Computed values

With CHGNet 0.3.0 (machine-learned potential), we obtain for NaLiClI (space group R3m) (at 1 GPa) a volume of 24.2 Å³/atom.